DFT results

Zinc incorporated on the germanium sublattice in calcium metagermanate perovskite (No. 62) (1 in 8) was studied in DFT (LDA) (remark: doubtful: the moment doesn't fit the electron count, so bands are partly filled on this k-mesh), where its net spin moment of the cell equals 1.86 μB and its largest spin moment on one atom equals 0.186 μB. Within DFT-HSE06, the La₄YGa₅ (101) surface (No. 123) (10.8 Å film) is found to have a density of states within about 0.2 eV of the Fermi level of 0.596 states/eV per atom.